First-principles data

[r²SCAN] PdRh8Y3 [R3m, rhombohedral]: net moment = 0.05 μB per atom
[r2SCAN+rVV10] RbNaPaS3 [P21/m]: net moment = 0.17 μB per atom
[r2SCAN+U] Mn3CaO6 [P2_1/c, monoclinic]: net moment = 0.00 μB per atom
[r²SCAN] Ir8Co [I4/mmm, tetragonal]: net moment = 0.00 μB per atom
[r²SCAN] CuRh2Ni3 [Fddd, orthorhombic]: net moment = 0.66 μB per atom
[r²SCAN] Rh2Ni5V [Pbam, orthorhombic]: net moment = 0.40 μB per atom
[r²SCAN] Nb6FeGa2 [P-62m]: net moment = 0.04 μB per atom
[r²SCAN] WTaO6 [Fm-3m, cubic]: net moment = 0.12 μB per atom
[r²SCAN] Fe2LuSi2 [I4/mmm, tetragonal]: net moment = 0.99 μB per atom
[r²SCAN] PdEuKO3 [C2/m, monoclinic]: net moment = 1.00 μB per atom
[r2SCAN+U+rVV10] TlAg2VCl6 [P1]: net moment = 0.20 μB per atom
[r²SCAN] IrCo3 [I4/mmm, tetragonal]: net moment = 1.71 μB per atom
[r²SCAN] Ti2Am2O5S2 [I4/mmm, tetragonal]: net moment = 1.09 μB per atom
[r²SCAN] In4CuEu [Cmcm, orthorhombic]: net moment = 0.00 μB per atom
[r2SCAN+U] VRb2Cs3F9 [P-1, triclinic]: net moment = 0.07 μB per atom
[r2SCAN+U] PdCuRb2F6 [I4/mmm, tetragonal]: net moment = 0.00 μB per atom